Simulation summary

Calculations on Mg6CuZn [I4/mmm] with r2SCAN meta-GGA yield a states at the Fermi level of 0.36 per eV per atom.
Calculations on SrPd2SbAs [P4/nmm] with r2SCAN meta-GGA yield a states at the Fermi level of 0.44 per eV per atom.
With r2SCAN meta-GGA, we obtain for Zn₂Li₄F₉ [P-3c1] a states at the Fermi level of 0.57 per eV per atom.
With r2SCAN meta-GGA, we obtain for Zn₃Ba₂Ge₅ [Ibam] a states at the Fermi level of 0.28 per eV per atom.